Formula & Space group & Theory & Remark & Formation energy per atom [eV atom⁻¹] \\
\hline
Cu4PtNi & Pm & HSE06 & doubtful: it includes the strain energy of another functional's geometry & -0.04 \\